Crystal, Case, Theory, Remark, Transition-state energy relative to the separated reactants [eV], Activation barrier relative to the adsorbed state [eV], "Final-state energy with products adsorbed, relative to reactants at infinite separation [eV]", "Reaction energy including product desorption, relative to the separated reactants [eV]"
amorphous SiO2 with 4.1 OH per nm², "reaction O-H* + AlMe2(OiPr) → O-AlMe2* + iPrOH (AlMe2(OiPr) = isopropoxodimethylaluminium) at a full inhibitor layer of (dimethylamino)trimethylsilane (bound by SiMe3(NMe2) + H* → SiC3H9* + C2H7N; 2.8 per nm²), 1.45 nm² cell", HSE06-D3(BJ)//r²SCAN+rVV10, not checked against measurements; one patch of a glass that a learned potential made; the slab has a lower form, 0.20, 0.90, -0.50, -0.38